Computed values

CrMgCs2S4 in Fddd, orthorhombic by r2SCAN+rVV10 -> magnetic moment 0.00 μB/atom
Sn5Ga2Au4 in C2/m, monoclinic by DFT-r2SCAN (remark: metallic, and in good metals electrons carry most of the heat) -> bulk over shear modulus 5.72, longitudinal sound speed 2.88 km/s, transverse sound speed 1.09 km/s, mean sound speed 1.23 km/s, Debye temperature 130 K, minimum lattice thermal conductivity 0.35 W/(m K)
C12H18Fe3N4O18 in P-1, triclinic by r2SCAN+U+rVV10 -> energy above hull 109 meV/atom, density 2.24 g/cm³
C18H14N2 in Pc, monoclinic by r2SCAN+rVV10 -> volume 9.6 Å³/atom
In2Cu4MnMg in P4/mmm, tetragonal by DFT-r2SCAN -> site moments (Mn) 3.99 μB
Na3U2TiS6 in C2/m by DFT-r2SCAN -> electrons per atom (filled shells, U 6d) 2.3, electrons per atom (filled shells, U 5f) 3.0, band centre from the Fermi level (filled shells, U 5f) -0.95 eV, electrons per atom (filled shells, Ti 3d) 2.7, band centre from the Fermi level (filled shells, Ti 3d) -1.96 eV, electrons per atom (filled shells, S 3p) 4.7
MnMg2Lu3S8 in R-3m, rhombohedral by DFT-r2SCAN -> mean Bader basin volume (Lu) 13.5 Å³, mean Bader basin volume (Mg) 6.7 Å³, mean Bader basin volume (Mn) 10.8 Å³, mean Bader basin volume (S) 31.3 Å³
In2AgTlCl8 in R-3, rhombohedral by r2SCAN+rVV10 shifted to the HSE06 gap -> refractive index at 589 nm (across c) 1.90, refractive index at 589 nm (along c) 1.89
L12 Pt3Y by DFT-r2SCAN -> interband ε2 (0.5 eV) 12, interband ε2 (0.75 eV) 16, interband ε2 (1 eV) 12, interband ε2 (1.25 eV) 13, interband ε2 (1.5 eV) 24, interband ε2 (2 eV) 21
PuPaTl2S4 in P2/m, monoclinic by r2SCAN+rVV10 -> mean Bader basin volume (Tl) 30.2 Å³, mean Bader basin volume (Pa) 20.6 Å³, mean Bader basin volume (Pu) 21.0 Å³, mean Bader basin volume (S) 27.7 Å³
BiAg4Sb in F-43m, cubic by DFT-r2SCAN -> calculated band gap 0.00 eV
Sc2MgPt2 in P4/mbm by DFT-r2SCAN -> width of hyperbolic range 0.00 eV, mean interband ε2 from 800 to 2500 nm 39
LaPb2KBr8 in P2/m, monoclinic by r2SCAN+rVV10 -> electron density of states mass 1.4 m_e, effective density of conduction states at 300 K 4e+19 per cm³, distance to the next conduction band 0.24 eV, hole mass 1.9 m_e, hole density of states mass 2.9 m_e, effective density of valence states at 300 K 1.2e+20 per cm³
Ba2Ag3ZnBi4 in P-4m2 by r2SCAN+rVV10 -> interband ε2 (3 eV) 13, interband ε2 (5 eV) 6.0
Cr3Si4 in I4/mmm, tetragonal by DFT-r2SCAN -> plasma frequency 2.32 eV, rms Fermi velocity 2.64 ×10⁵ m/s, resistivity times mean free path 25.6 ×10⁻¹⁶ Ω m², lowest plasma frequency 1.69 eV, highest plasma frequency 2.58 eV, resistivity times mean free path along best axis 21.7 ×10⁻¹⁶ Ω m²
LiLa2AgO2S2 in P-4m2 by DFT-r2SCAN -> distance to the next valence band 0.00 eV
AlNi2Ho2 in Immm, orthorhombic by DFT-r2SCAN -> field gradient Vzz (Ni) 5.05 ×10²¹ V/m², field gradient's asymmetry (Ni) 0.06, quadrupole coupling size (Ni) 19.8 MHz, highest NQR line (Ni) 9.89 MHz, field gradient Vzz (Al) 2.03 ×10²¹ V/m², field gradient's asymmetry (Al) 0.61
In3PdIrTi3 in P-6, hexagonal by DFT-r2SCAN -> net spin moment (with spin-orbit coupling) 0.07 μB per formula unit
FrBH4 in F-43m, cubic by DFT-r2SCAN -> electrons per atom (filled shells, B 2p) 2.9, band centre from the valence band top (filled shells, B 2p) -0.29 eV, electrons per atom (filled shells, H 1s) 1.0, band centre from the valence band top (filled shells, H 1s) -1.54 eV
YRbS4 in P4/nbm, tetragonal by DFT-r2SCAN -> energy above hull 12 meV/atom, cohesive energy 4.21 eV/atom, density 3.44 g/cm³
MnPt3Sb8 in R-3 by DFT-r2SCAN -> sizes of spin moments (with spin-orbit coupling, Mn) 3.51 μB
Al2Sr2BaSb4 in C2/m, monoclinic by r2SCAN+rVV10 -> calculated band gap with spin-orbit coupling 0.00 eV
In2Zn2S5 in R3m, rhombohedral by r2SCAN+rVV10 -> electron effective mass 0.19 m_e
Rh3FeV2 in Cmmm, orthorhombic by DFT-r2SCAN -> volume 13.3 Å³/atom